Computed values

r2SCAN+rVV10 gives Bi4As2S3 (Pnma, No. 62) a density of 7.17 g/cm³, an energy above competing phases of 29 meV/atom and a cohesive energy of 3.08 eV/atom.
r2SCAN+U predicts that calcite-type MgCO3 has a density of 3.02 g/cm³. Measurements on it find a density of 2.958 g/cm³ (magnesite).
r2SCAN gives Cu4Si3 (P-4m2, No. 115) a density of 5.89 g/cm³, an energy above competing phases of 57 meV/atom, a cohesive energy of 4.23 eV/atom and a states at Fermi level of 0.21 per eV per atom.
r2SCAN+rVV10 gives GeSb2Po2Te2 (R-3m, No. 166) a density of 7.39 g/cm³, an energy above competing phases of 5 meV/atom, a cohesive energy of 2.86 eV/atom and a states at Fermi level of 0.00 per eV per atom.